{"formula": "Ge-doped wurtzite GaN with Ge on 18.8% of cation sites and charge-compensating vacancies on 6.25% of cation sites", "case": "fully relaxed Ga36Ge9N48 supercell, one special quasi-random structure", "xc": "r²SCAN+rVV10", "mean net Bader charge of Ga [e]": 1.68, "mean net Bader charge of Ge [e]": 2.08, "mean net Bader charge of N [e]": -1.65}
{"formula": "wurtzite GaN with Lu on 33.3% of the cation sites", "case": "(0001) film at +3% biaxial strain, one quasi-random Ga32Lu16N48 cell", "xc": "r²SCAN+rVV10", "mean net Bader charge of Ga [e]": 1.62, "mean net Bader charge of Lu [e]": 1.96, "mean net Bader charge of N [e]": -1.73}
{"formula": "GaN (wurtzite), Gd content 33.3% of cation sites", "case": "(0001) film, in-plane biaxial strain +3%, a single quasi-random Ga32Gd16N48 configuration", "xc": "r²SCAN+rVV10", "mean net Bader charge of Ga [e]": 1.60, "mean net Bader charge of Gd [e]": 1.90, "mean net Bader charge of N [e]": -1.70}
{"formula": "wurtzite GaN with Gd on 8.33% of the cation sites", "case": "(0001) film at -1% biaxial strain, one quasi-random Ga44Gd4N48 cell", "xc": "r²SCAN+rVV10", "mean net Bader charge of Ga [e]": 1.66, "mean net Bader charge of Gd [e]": 1.90, "mean net Bader charge of N [e]": -1.68}
{"formula": "GaN (wurtzite), In content 33.3% of cation sites", "case": "(0001) film, in-plane biaxial strain +2%, a single quasi-random Ga32In16N48 configuration", "xc": "r²SCAN+rVV10", "mean net Bader charge of Ga [e]": 1.65, "mean net Bader charge of In [e]": 1.56, "mean net Bader charge of N [e]": -1.62}
{"formula": "calcium and tantalum co-doped zinc blende GaN, 4.17 at.% Ca and 2.08 at.% Ta on the cation sublattice", "case": "fully relaxed Ga45Ca2TaN48 supercell, one special quasi-random structure", "xc": "r²SCAN+rVV10", "mean net Bader charge of Ga [e]": 1.65, "mean net Bader charge of Ta [e]": 2.50, "mean net Bader charge of Ca [e]": 1.43, "mean net Bader charge of N [e]": -1.65}
{"formula": "P42/nmc tetragonal Hf0.5Zr0.5O2, Ga on 12.5% of cation sites, compensating O vacancies on 3.12% of O sites", "case": "in-plane cell vectors of the polar phase's (111) plane scaled by -2% biaxial strain, own orientation of lowest energy, one special quasi-random Hf14Zr14Ga4O62 cell", "xc": "r²SCAN+rVV10", "remark": "the tetragonal cell is distorted, and is tetragonal only on average", "mean net Bader charge of Ga [e]": 1.98, "mean net Bader charge of Hf [e]": 2.73, "mean net Bader charge of Zr [e]": 2.69, "mean net Bader charge of O [e]": -1.35}
{"formula": "layered hexagonal phase of GaN with a lanthanum cation fraction of 33.3%, constrained to stay flat", "case": "fully relaxed Ga32La16N48 supercell, one special quasi-random structure", "xc": "r²SCAN+rVV10", "mean net Bader charge of Ga [e]": 1.57, "mean net Bader charge of La [e]": 1.86, "mean net Bader charge of N [e]": -1.67}
{"formula": "rock-salt GaN doped with 8.33 at.% Sb (cation basis)", "case": "fully relaxed Ga44Sb4N48 supercell, one special quasi-random structure", "xc": "r²SCAN+rVV10", "mean net Bader charge of Ga [e]": 1.71, "mean net Bader charge of Sb [e]": 1.80, "mean net Bader charge of N [e]": -1.72}
{"formula": "Zn+Mo co-substituted rocksalt GaN (cation-site fractions: 6.25% Zn, 2.08% Mo)", "case": "fully relaxed Ga44Zn3MoN48 supercell, one special quasi-random structure", "xc": "r²SCAN+rVV10", "mean net Bader charge of Ga [e]": 1.76, "mean net Bader charge of Zn [e]": 1.22, "mean net Bader charge of Mo [e]": 2.33, "mean net Bader charge of N [e]": -1.74}
{"formula": "zinc blende GaN with Zn on 12.5% of the cation sites and Hf on 12.5% of the cation sites", "case": "stress-free, one quasi-random Ga36Zn6Hf6N48 cell", "xc": "r²SCAN+rVV10", "mean net Bader charge of Ga [e]": 1.64, "mean net Bader charge of Hf [e]": 2.31, "mean net Bader charge of Zn [e]": 1.09, "mean net Bader charge of N [e]": -1.66}
{"formula": "GaN (wurtzite), La content 16.7% of cation sites", "case": "(0001) film, in-plane biaxial strain -1%, a single quasi-random Ga40La8N48 configuration", "xc": "r²SCAN+rVV10", "mean net Bader charge of Ga [e]": 1.63, "mean net Bader charge of La [e]": 1.84, "mean net Bader charge of N [e]": -1.67}
{"formula": "Zn/Ge co-substituted wurtzite GaN with cation-site fractions of 16.7% Zn and 16.7% Ge", "case": "fully relaxed Ga32Zn8Ge8N48 supercell, one special quasi-random structure", "xc": "r²SCAN+rVV10", "mean net Bader charge of Ga [e]": 1.67, "mean net Bader charge of Zn [e]": 1.12, "mean net Bader charge of Ge [e]": 2.07, "mean net Bader charge of N [e]": -1.64}
{"formula": "layered hexagonal phase of GaN with a lutetium cation fraction of 8.33%, constrained to stay flat", "case": "in-plane cell vectors of the wurtzite phase's (0001) plane scaled by +2% biaxial strain, one special quasi-random Ga44Lu4N48 cell", "xc": "r²SCAN+rVV10", "mean net Bader charge of Ga [e]": 1.69, "mean net Bader charge of Lu [e]": 1.96, "mean net Bader charge of N [e]": -1.72}
{"formula": "HfO2 + 12.5 at.% Ga + 12.5 at.% Nb (cation basis), orthorhombic Pbca, antipolar", "case": "fully relaxed Hf24Ga4Nb4O64 supercell, one special quasi-random structure", "xc": "r²SCAN+rVV10", "mean net Bader charge of Ga [e]": 2.02, "mean net Bader charge of Hf [e]": 2.73, "mean net Bader charge of Nb [e]": 2.88, "mean net Bader charge of O [e]": -1.33}
{"formula": "wurtzite GaN with Sc on 41.7% of the cation sites", "case": "(0001) film at 0% biaxial strain, one quasi-random Ga28Sc20N48 cell", "xc": "r²SCAN+rVV10", "mean net Bader charge of Ga [e]": 1.64, "mean net Bader charge of Sc [e]": 1.89, "mean net Bader charge of N [e]": -1.74}
{"formula": "rock-salt Ga0.75Sc0.25N doped with 12.5 at.% B (cation basis)", "case": "fully relaxed Ga30Sc12B6N48 supercell, one special quasi-random structure", "xc": "r²SCAN+rVV10", "mean net Bader charge of Ga [e]": 1.70, "mean net Bader charge of Sc [e]": 1.93, "mean net Bader charge of B [e]": 2.24, "mean net Bader charge of N [e]": -1.82}
{"formula": "layered hexagonal (held flat) GaN with Zn on 8.33% of the cation sites and Ta on 4.17% of the cation sites", "case": "stress-free, one quasi-random Ga42Zn4Ta2N48 cell", "xc": "r²SCAN+rVV10", "mean net Bader charge of Ga [e]": 1.70, "mean net Bader charge of Zn [e]": 1.15, "mean net Bader charge of Ta [e]": 2.55, "mean net Bader charge of N [e]": -1.69}
{"formula": "lithium and niobium co-doped zinc blende GaN, 8.33 at.% Li and 8.33 at.% Nb on the cation sublattice", "case": "fully relaxed Ga40Li4Nb4N48 supercell, one special quasi-random structure", "xc": "r²SCAN+rVV10", "mean net Bader charge of Ga [e]": 1.64, "mean net Bader charge of Nb [e]": 2.34, "mean net Bader charge of Li [e]": 0.87, "mean net Bader charge of N [e]": -1.64}
{"formula": "wurtzite GaN with Ca on 8.33% of the cation sites and Ge on 8.33% of the cation sites", "case": "stress-free, one quasi-random Ga40Ca4Ge4N48 cell", "xc": "r²SCAN+rVV10", "mean net Bader charge of Ga [e]": 1.65, "mean net Bader charge of Ca [e]": 1.45, "mean net Bader charge of Ge [e]": 2.05, "mean net Bader charge of N [e]": -1.67}
{"formula": "(Mg, Zr) co-doped layered hexagonal GaN with 12.5% Mg and 12.5% Zr on the cation sites, layers held flat", "case": "fully relaxed Ga36Mg6Zr6N48 supercell, one special quasi-random structure", "xc": "r²SCAN+rVV10", "mean net Bader charge of Ga [e]": 1.68, "mean net Bader charge of Zr [e]": 2.32, "mean net Bader charge of Mg [e]": 1.71, "mean net Bader charge of N [e]": -1.77}
{"formula": "layered hexagonal (held flat) GaN with As on 8.33% of the anion sites", "case": "stress-free, Ga48N44As4 cell", "xc": "r²SCAN+rVV10", "mean net Bader charge of Ga [e]": 1.62, "mean net Bader charge of N [e]": -1.67, "mean net Bader charge of As [e]": -1.03}
{"formula": "Ca/Ta co-substituted wurtzite GaN with cation-site fractions of 16.7% Ca and 8.33% Ta", "case": "fully relaxed Ga36Ca8Ta4N48 supercell, one special quasi-random structure", "xc": "r²SCAN+rVV10", "mean net Bader charge of Ga [e]": 1.64, "mean net Bader charge of Ca [e]": 1.45, "mean net Bader charge of Ta [e]": 2.47, "mean net Bader charge of N [e]": -1.68}
{"formula": "GaN (wurtzite), Lu content 16.7% of cation sites", "case": "(0001) film, in-plane biaxial strain 0%, a single quasi-random Ga40Lu8N48 configuration", "xc": "r²SCAN+rVV10", "mean net Bader charge of Ga [e]": 1.65, "mean net Bader charge of Lu [e]": 1.96, "mean net Bader charge of N [e]": -1.70}
{"formula": "layered hexagonal (held flat) GaN with Y on 8.33% of the cation sites", "case": "clamped to the wurtzite phase's (0001) plane at -3% biaxial strain, one quasi-random Ga44Y4N48 cell", "xc": "r²SCAN+rVV10", "mean net Bader charge of Ga [e]": 1.64, "mean net Bader charge of Y [e]": 2.04, "mean net Bader charge of N [e]": -1.67}
{"formula": "P42/nmc tetragonal Hf0.75Zr0.25O2, Ga on 6.25% of cation sites, compensating O vacancies on 1.56% of O sites", "case": "fully relaxed Hf23Zr7Ga2O63 supercell, one special quasi-random structure", "xc": "r²SCAN+rVV10", "remark": "the tetragonal cell is distorted, and is tetragonal only on average", "mean net Bader charge of Ga [e]": 1.97, "mean net Bader charge of Hf [e]": 2.73, "mean net Bader charge of Zr [e]": 2.70, "mean net Bader charge of O [e]": -1.36}
{"formula": "Ca+Ta co-substituted rocksalt GaN (cation-site fractions: 25% Ca, 12.5% Ta)", "case": "fully relaxed Ga30Ca12Ta6N48 supercell, one special quasi-random structure", "xc": "r²SCAN+rVV10", "mean net Bader charge of Ga [e]": 1.61, "mean net Bader charge of Ta [e]": 2.60, "mean net Bader charge of Ca [e]": 1.46, "mean net Bader charge of N [e]": -1.70}
{"formula": "layered hexagonal (held flat) GaN with Sc on 8.33% of the cation sites", "case": "clamped to the wurtzite phase's (0001) plane at +2% biaxial strain, one quasi-random Ga44Sc4N48 cell", "xc": "r²SCAN+rVV10", "mean net Bader charge of Ga [e]": 1.70, "mean net Bader charge of Sc [e]": 1.90, "mean net Bader charge of N [e]": -1.72}
{"formula": "wurtzite GaN with 8.33% Mg on the cation sublattice and 8.33% O on the anion sublattice", "case": "fully relaxed Ga44Mg4N44O4 supercell, one special quasi-random structure", "xc": "r²SCAN+rVV10", "mean net Bader charge of Ga [e]": 1.67, "mean net Bader charge of Mg [e]": 1.71, "mean net Bader charge of N [e]": -1.70, "mean net Bader charge of O [e]": -1.44}
{"formula": "Ca+Hf co-substituted rocksalt GaN (cation-site fractions: 12.5% Ca, 12.5% Hf)", "case": "fully relaxed Ga36Ca6Hf6N48 supercell, one special quasi-random structure", "xc": "r²SCAN+rVV10", "mean net Bader charge of Ga [e]": 1.64, "mean net Bader charge of Hf [e]": 2.42, "mean net Bader charge of Ca [e]": 1.46, "mean net Bader charge of N [e]": -1.72}
{"formula": "vacancy-compensated Ga-doped Hf0.5Zr0.5O2 (monoclinic, P21/c) with 18.8% Ga on cation sites and 4.69% vacancies on O sites", "case": "fully relaxed Hf13Zr13Ga6O61 supercell, one special quasi-random structure", "xc": "r²SCAN+rVV10", "mean net Bader charge of Ga [e]": 2.00, "mean net Bader charge of Hf [e]": 2.71, "mean net Bader charge of Zr [e]": 2.68, "mean net Bader charge of O [e]": -1.34}
{"formula": "wurtzite GaN with Mg on 4.17% of the cation sites and Ge on 4.17% of the cation sites", "case": "stress-free, one quasi-random Ga44Mg2Ge2N48 cell", "xc": "r²SCAN+rVV10", "mean net Bader charge of Ga [e]": 1.67, "mean net Bader charge of Mg [e]": 1.70, "mean net Bader charge of Ge [e]": 2.07, "mean net Bader charge of N [e]": -1.68}